Simulation summary

When Ni2GeO4 [Fd-3m] is calculated with r2SCAN+U, quasi-harmonic to first order, the directionally averaged coefficient of linear thermal expansion α$_{L}$ at 300 K from r2SCAN+U is 6.0 ppm/°C, the r²SCAN+U average coefficient of linear thermal expansion between 300 and 1000 K is 7.5 ppm/°C, the average Grüneisen parameter at 300 K (r2SCAN+U) is 1.18 and the αK_T at 300 K from r²SCAN+U is 3.63 MPa/K.

When Mo$_{2}$O$_{3}$ [No. 167] is calculated with r2SCAN+U, quasi-harmonic to first order, the directionally averaged coefficient of linear thermal expansion α$_{L}$ at 300 K from r2SCAN+U is 3.4 ppm/°C, the r²SCAN+U average coefficient of linear thermal expansion between 300 and 1000 K is 4.6 ppm/°C, the average Grüneisen parameter at 300 K (r2SCAN+U) is 0.74 and the αK_T at 300 K from r²SCAN+U is 1.95 MPa/K.